First-principles data

Within PBE+U, SrGdMn2O5 in I4/mmm is found to have a heat of formation of -2.76 eV/atom.